Calculated properties

Q: What does rVV10 give for the (11-20) surface of Ba1 Pb1 S2 (R-3m, no. 166) (8.7 Å film)?
A: The calculated minimum vertical band gap is 2.048 eV.

Task: estimate the DFT (PBE) result for a nanosheet of ordered W<sub>0.5</sub>Mo<sub>0.5</sub>O<sub>2</sub> (Cm, no. 8) (3 layers).
Answer: calculated minimum vertical band gap 1.509 eV

Q: What does HSE06+D3(BJ) give for a (110) surface slab of Bi1 Ga1 (about 11 Å thick, with Sb for the outermost Bi)?
A: The calculated minimum vertical band gap is 0.419 eV.

Q: What does hybrid DFT (HSE06) give for the (0001) surface of α-quartz GeO<sub>2</sub> (7.7 Å film)?
A: The calculated minimum vertical band gap is 4.269 eV.
In experiments on bulk GeO2 (hexagonal, quartz type, P3121), the band gap is 6.6 eV.

Q: What does DFT (PBEsol) give for the (010) surface of ordered CdSe<sub>0.25</sub>Te<sub>0.75</sub> (Cm, no. 8) (4.6 Å film)?
A: The calculated minimum vertical band gap is 2.345 eV.

Q: What does DFT (PBEsol) give for Al2 As3 Ga1 (P3m1, no. 156)?
A: The calculated minimum vertical band gap is 1.069 eV.

Q: What does r2SCAN+D3(BJ) give for 2H-SnS2 (P-3m1)?
A: The calculated minimum vertical band gap is 2.183 eV.
When it is measured, the smallest direct gap is 2.88 eV (CdI2 type (C6), direct transition, optical absorption).

Task: estimate the HSE06+D3(BJ)-ATM result for a (11-20) surface slab of ordered Mg<sub>0.5</sub>Zn<sub>0.5</sub>Se (about 8 Å thick ({110} on the underlying cubic axes)).
Answer: calculated minimum vertical band gap 3.325 eV